First-principles data

We ran r2SCAN+rVV10 on AgLaSb2O5 (P-1, #2) and found that its ρ_calc is 5.50 g/cc, its energy relative to competing phases is 184 meV per atom and its cohesive energy is 4.89 eV/atom. When Fe(OH)Br (C2/m) is calculated with r2SCAN+U+rVV10, the ρ_calc is 4.31 g/cc and the energy relative to competing phases is -45 meV per atom. When scandium gallium hafnium oxide (ScGaHfO5) (Pm, #6) is calculated with r²SCAN, the ρ_calc is 6.08 g/cc, the energy relative to competing phases is 27 meV per atom and the cohesive energy is 6.69 eV/atom. When Ag2PbCdO4 (C2/m) is calculated with r²SCAN, the ρ_calc is 7.83 g/cc, the energy relative to competing phases is -6 meV per atom, the cohesive energy is 3.40 eV/atom and the DOS(EF) is 0.07 per eV per atom. We ran r²SCAN on cobalt palladium zinc sulfide (CoPd5ZnS2) (I-4m2, #119) and found that its ρ_calc is 8.70 g/cc, its energy relative to competing phases is 70 meV per atom, its cohesive energy is 3.95 eV/atom and its DOS(EF) is 0.56 per eV per atom. When botallackite (Cu2O3H3Cl) is calculated with r2SCAN+rVV10, the ρ_calc is 3.69 g/cc, the energy relative to competing phases is 6 meV per atom and the cohesive energy is 3.74 eV/atom. Experiment gives it a density of 3.598 g/cm³ (botallackite, from X-ray cell). When cobalt palladium zirconium oxide (CoPd2ZrO6) (P-1, #2) is calculated with r2SCAN+U, the ρ_calc is 6.68 g/cc and the energy relative to competing phases is 48 meV per atom. We ran r²SCAN on the V-Ru-Au compound V2RuAu (I4/mmm, #139) and found that its ρ_calc is 11.69 g/cc, its cohesive energy is 4.90 eV/atom and its DOS(EF) is 0.718 per eV per atom. When Fe3(OH)9·H2O (P21) is calculated with r2SCAN+U+rVV10, the ρ_calc is 3.01 g/cc. When Ca2PtHgAs2 (Pmmn) is calculated with r²SCAN, the ρ_calc is 7.50 g/cc, the energy relative to competing phases is 53 meV per atom, the cohesive energy is 3.63 eV/atom and the DOS(EF) is 0.03 per eV per atom. When RuIr2O7 (C2221) is calculated with r2SCAN+rVV10, the ρ_calc is 9.50 g/cc, the energy relative to competing phases is 23 meV per atom, the cohesive energy is 5.14 eV/atom and the DOS(EF) is 0.52 per eV per atom. When Ge2TeO6 (P-31m, #162) is calculated with r²SCAN, the ρ_calc is 6.22 g/cc, the energy relative to competing phases is 114 meV per atom and the cohesive energy is 4.46 eV/atom. We ran r²SCAN on ordered BaZr0.5Ti0.5O3 (Fm-3m, #225) and found that its ρ_calc is 6.16 g/cc, its energy relative to competing phases is 1 meV per atom and its cohesive energy is 6.65 eV/atom. When the Li-Sc-Ni compound Li3ScNi2 (P3, #143) is calculated with r²SCAN, the ρ_calc is 3.27 g/cc, the energy relative to competing phases is 81 meV per atom, the cohesive energy is 3.17 eV/atom and the DOS(EF) is 0.57 per eV per atom. When ordered Ga0.625Al0.375As (P-4, #81) is calculated with r²SCAN, the ρ_calc is 4.68 g/cc, the energy relative to competing phases is 3 meV per atom and the cohesive energy is 3.51 eV/atom. When Mo2InFeNi2O8 (Pmma, #51) is calculated with r2SCAN+U, the ρ_calc is 6.20 g/cc. When ordered Cs0.5Rb0.5Sc3In3NO2F20 (P-1, #2) is calculated with r²SCAN, the ρ_calc is 3.62 g/cc, the energy relative to competing phases is 16 meV per atom and the cohesive energy is 4.70 eV/atom. When ruthenium tantalum oxide (RuTaO5) (P2/m, #10) is calculated with r2SCAN+rVV10, the ρ_calc is 6.53 g/cc, the energy relative to competing phases is 117 meV per atom and the cohesive energy is 6.17 eV/atom. When Mn2RuO6 (P42/mnm) is calculated with r²SCAN, the ρ_calc is 5.85 g/cc, the energy relative to competing phases is -4 meV per atom and the cohesive energy is 5.05 eV/atom. We ran r2SCAN+rVV10 on Hg3As4O12I2 (P-1, #2) and found that its ρ_calc is 6.51 g/cc, its energy relative to competing phases is 12 meV per atom and its cohesive energy is 3.52 eV/atom. When Fe2NiSiO6 (P-1, #2) is calculated with r2SCAN+U, the ρ_calc is 4.66 g/cc and the energy relative to competing phases is 39 meV per atom. We ran r2SCAN+rVV10 on iron lead antimonide (FePb2Sb) (P21/m, #11) and found that its ρ_calc is 9.33 g/cc, its energy relative to competing phases is 220 meV per atom, its cohesive energy is 3.29 eV/atom and its DOS(EF) is 0.45 per eV per atom. We ran r2SCAN+rVV10 on GeSb2S7 (P-1, #2) and found that its ρ_calc is 3.50 g/cc, its energy relative to competing phases is 36 meV per atom and its cohesive energy is 3.36 eV/atom. We ran r²SCAN on the Hf-Mn-Zn compound HfMnZn2 (P21, #4) and found that its ρ_calc is 9.55 g/cc, its energy relative to competing phases is 36 meV per atom, its cohesive energy is 3.32 eV/atom and its DOS(EF) is 0.60 per eV per atom.